DFT-HSE06 run on O_i near the SiO₂/Al₀.₂₅Ga₀.₇₅N interfaces (polar faces of Al₀.₂₅Ga₀.₇₅N), 0.3 Å into the amorphous SiO2 from interface 2, the N face, (000-1), of Al0.25Ga0.75N against SiO2, bonded to 1 Ga + 1 O + 1 Si at charge +2, bonded to 1 Ga + 1 Si at charge -2 (remark: one site in one model; the defect moves or rebonds away from this site; this method missed its lab check) finished: energy of the +1/0 transition level relative to the valence-band edge of Al₀.₂₅Ga₀.₇₅N = 0.09 eV, CTL (+1/0) depth below the Al₀.₂₅Ga₀.₇₅N CBM = 3.62 eV, thermodynamic charge-state transition energy (+1/0) measured from the valence band top of amorphous SiO₂ = 0.95 eV, E_CBM(a-SiO₂) − ε(+1/0) = 6.53 eV
TASK run on Ga_Si near the Si₃N₄/Al₀.₂₅Ga₀.₇₅N polar-face interfaces, 4.0 Å into the amorphous Si3N4 from interface 1, the metal face, (0001), of Al0.25Ga0.75N against Si3N4, at a site bonded to 4 N (remark: one site in one model; one charge is only metastable; the glass itself may hold the carrier; its rebonding leaves an atom further out short of a bond; involves a charge at which the stack's own anions bond to each other; the same calculation in HSE06 missed its lab check) finished: energy of the +1/0 transition level relative to the valence-band edge of Al₀.₂₅Ga₀.₇₅N = 0.01 eV, energy of the +1/-1 transition level relative to the valence-band edge of Al₀.₂₅Ga₀.₇₅N = 0.28 eV